Calculated properties

Zr₄InGe₇ (I-4m2)
functional: r2SCAN meta-GGA
bulk modulus: 115 GPa

P₂Se₅ (diphosphorus pentaselenide) (P2₁/c)
functional: r2SCAN+rVV10
bulk modulus: 14 GPa

YMgNi4 (F-43m)
functional: r2SCAN meta-GGA
bulk modulus: 134 GPa

HT-TiPtGe
functional: r2SCAN meta-GGA
bulk modulus: 186 GPa